HSE06 predicts that TiVNi2Si4 (P4/mmm) (remark: without LO-TO splitting) has a top optical phonon of 412 cm-1.

LDA predicts that TiFeCuIn (F-43m) (remark: not the ground state) has a volume of 13.7 Å³/atom.